Calculated properties

Formula, Symmetry, Functional, Remark, Density of states within about 0.2 eV of the Fermi level [states/eV per atom]
AgGa2As2, #65, PBE+D3, "doubtful: the k-mesh, or the interpolation on it, may be too coarse", 0.420